DFT results

ScWP2 [P21/c]
functional: r2SCAN+rVV10
magnetic moment per atom: 0.00 μB per atom

RbLu(NO3)4 [P-421c]
functional: HSE06
magnetic moment per atom: 0.00 μB per atom

triclinic zinc gold oxide (Zn2Au2O3) [P-1]
functional: r2SCAN
magnetic moment per atom: 0.00 μB per atom

tetragonal cobalt nickel phosphide (CoNi2P) [I-4]
functional: PBEsol
magnetic moment per atom: 0.00 μB per atom

monoclinic hafnium indium bismuth selenide (HfInBiSe) [C2/c]
functional: r2SCAN+rVV10
magnetic moment per atom: 0.00 μB per atom

orthorhombic nickel zirconium selenide (NiZrSe5) [Pmn21]
functional: HSE06+D3
remark: the magnetic order is undecided
magnetic moment per atom: 0.00 μB per atom

rhombohedral magnesium mercury oxide (MgHg3O4) [R-3m]
functional: r2SCAN+rVV10
magnetic moment per atom: 0.00 μB per atom

trigonal Cr2Se2IBr [P3m1]
functional: r2SCAN+rVV10
remark: the magnetic order is undecided
magnetic moment per atom: 1.00 μB per atom

hexagonal ruthenium boride (Ru5B2) [P-6m2]
functional: r2SCAN
magnetic moment per atom: 0.00 μB per atom

orthorhombic nickel germanide (NiGe3) [Cmce]
functional: r2SCAN
magnetic moment per atom: 0.00 μB per atom

triclinic Cu5GaO3S [P-1]
functional: r2SCAN+rVV10
magnetic moment per atom: 0.00 μB per atom

A15 Nb3Cr
functional: r2SCAN
magnetic moment per atom: 0.47 μB per atom

monoclinic copper zinc sulfide (Cu2Zn3S4) [P21]
functional: r2SCAN+rVV10
magnetic moment per atom: 0.00 μB per atom

CsK2LiGe2Si2 [Cmcm]
functional: r2SCAN
magnetic moment per atom: 0.00 μB per atom

triclinic La2(Te2O4)(SO4)2 [P-1]
functional: r2SCAN+rVV10
magnetic moment per atom: 0.00 μB per atom

monoclinic BiSbF [P21/m]
functional: r2SCAN+rVV10
magnetic moment per atom: 0.00 μB per atom